When Zr_{Sn} in ilmenite-type cadmium metastannate (25% Zr doping) is calculated with TASK, the calculated widest gap near the Fermi level is 3.167 eV and the calculated gap between filled and empty levels is 3.167 eV. Experimentally, undoped CdSnO3 (ilmenite, R-3) has a band gap of 3.07 eV. We ran r²SCAN+SOC on the (100) surface of SrPd2Si2 (I4/mmm) (8.5 Å film) and found that its work function is 3.8 eV. We ran HSE06 on the (10-10) facet of Fe5Si (No. 164) (6.8 Å thick film) (remark: doubtful) and found that its work function is 4.2 eV. When the (110) facet of KNaRbSb (No. 216) (8.6 Å thick film) is calculated with TASK, the ionization potential is 1.7 eV. We ran r2SCAN on a neutral F vacancy in Li4HF3 (Pm-3m) (32-atom cell) and found that its net spin moment of the cell is 1 μB and its largest spin moment on one atom is 0.011 μB. We ran HSE06 on the (11-20) facet of AlC2GeNb4 (No. 187) (6.3 Å thick film) (remark: doubtful) and found that its density of states within about 0.2 eV of the Fermi level is 0.314 states/eV per atom. We ran OFR2 on BaCuPt (No. 187) and found that its density of states within about 0.4 eV of the Fermi level is 0.429 states/eV per atom. When the (100) facet of AsGa3NSb (No. 44) (11.2 Å thick film) is calculated with HSE06, the electron affinity is 4.5 eV. We ran r2SCAN on the (001) facet of In6Ti5 (No. 71) (6.6 Å thick film) and found that its work function is 4.0 eV. When Co2ZnZr3 (No. 123) is calculated with AM05, the density of states within about 0.4 eV of the Fermi level is 0.950 states/eV per atom. We ran PBEsol on the (110) facet of Ga2SSi (No. 122) (11.7 Å thick film) and found that its surface energy is 0.7 J/m². We ran r2SCAN on Zn_{Pt} in GePtSc (No. 62) (site fraction 1/8) and found that its density of states within about 0.4 eV of the Fermi level is 0.378 states/eV per atom. We ran r²SCAN+SOC on Al3NbRu6Ti2 (No. 164) and found that its density of states within about 0.4 eV of the Fermi level is 0.683 states/eV per atom. When the (11-20) surface of LuPtP (P-6m2) (10.1 Å film) is calculated with LDA, the work function is 4.5 eV. We ran PBEsol on Pb3Se4Sn (No. 123) and found that its formation energy is -0.5 eV per atom. When a neutral Sr vacancy (site 1 of 2) in Sr2CaSnTe4 (P2/m) (32-atom cell, from the pure elements) is calculated with PBEsol, the formation energy is 4.6 eV.